layered LiCrO₂ in R-3m, spins alternating (0001) planes by PBE0 -> total magnetic moment per atom 0.0 μB/atom
tetragonal ordered CeSeBr₀.₅Cl₀.₅ in P-4m2, +2% uniaxial strain along [001] by OFR2 -> total magnetic moment per atom 0.3 μB/atom
trigonal Pt1 Re1 Se2 Te2 in P-3m1 by DFT (LDA) -> total magnetic moment per atom 0.0 μB/atom
V4Mo3Ni in P4/mmm by optB86b-vdW+SOC -> total magnetic moment per atom 0.1 μB/atom
rhombohedral B2 O6 Sn1 V1 in R-3, -1.6% uniaxial strain along [0001] by DFT-r2SCAN -> total magnetic moment per atom 0.1 μB/atom
monoclinic K4 Ni1 O4 in C2/m, spins alternating (010) planes by DFT-r2SCAN -> total magnetic moment per atom 0.0 μB/atom
tetragonal Al1 Mn1 Pd2 in P4/mmm by DFT-PBEsol (remark: not the ground state) -> total magnetic moment per atom 1.0 μB/atom
HfCrAl6 in P4/mmm by DFT-r2SCAN -> total magnetic moment per atom 0.3 μB/atom